Calculated properties

* Mo3B2 (space group P4/mbm), v_{B}⁰ defect, supercell of 30 atoms, under boron-rich conditions: PET-MAD-S 1.6 (machine-learned potential) energy of formation 1.5 eV
* Hf4N3 (space group I4/mmm), v_{N}⁰ defect (site 1 of 2), calculated in a cell of 35 atoms: GGA-PBEsol average DOS within approximately ±0.4 eV of the Fermi level 0.439 states/eV per atom
* (100) AuCu2Sn surface (space group Ama2), 8.7 Å thick layer: PBE+rVV10L workfunction 4.6 eV
* (0001) K3P surface (space group P6_3/mmc), 15.2 Å thick layer: PBE+D3 ionization potential 2.1 eV
* InSbSeTe2 (space group Cm), v_{Sb}⁰ defect (site 1 of 2), calculated in a cell of 30 atoms: PBE+D3(BJ) average outward relaxation of the first-neighbor shell around the defect -0.042 angstrom, max. displacement of host atoms 0.409 angstrom
* (010) LaAsTe surface (space group Pnma), 4.1 Å thick layer: r²SCAN conduction band minimum below the vacuum level 4.6 eV
* anti-La2O3-type Mg3Sb2, v_{Mg}⁰ defect (6-fold site), calculated in a cell of 45 atoms: GGA-PBEsol average outward relaxation of the first-neighbor shell around the defect 0.053 angstrom, max. displacement of host atoms 0.092 angstrom
* CdZrSb2 (space group P3m1): GGA-PBE elastic stiffness coefficient c33 64.36 GPa, elastic stiffness coefficient c44 19.64 GPa, Poisson's ratio νH in the Hill approximation 0.345
* (001) IrCoSi2 surface (space group P2_1), 13.7 Å thick layer: PW91 (remark: doubtful: it includes the strain energy of another functional's geometry) surface formation energy 1.6 J m⁻²
* Na3Sn (space group I4/mmm), In_{Sn} defect, sublattice concentration 1/8: GGA-PBEsol (remark: doubtful) substitution energy 0.4 eV
* MgTe (space group F-43m), (110) surface, 20.7 Å film: GGA-PBE conduction band minimum below the vacuum level 3.4 eV
* RuPtO4 (space group Cmmm), neutral Pt vacancy, 24-atom cell, from the pure elements: MACE-MPA-0 (machine-learned potential) energy of formation 2.3 eV